First-principles data

| compound | symmetry | system | theory | remark | Q (V_C mechanism, equilibrium, Hf-rich, from the most stable site) [eV] | equilibrium activation energy Q for diffusion via C vacancies in the C-rich limit, measured from its lowest-energy site [eV] |
|---|---|---|---|---|---|---|
| cubic hafnium carbide HfC | Fm-3m | Pt in solid solution, chemical potentials bounded by the elemental phases or spontaneous vacancy formation, competing compounds not considered | RPBE on r2SCAN geometries | the same calculation in r2SCAN missed its lab check | 3.47 | 5.35 |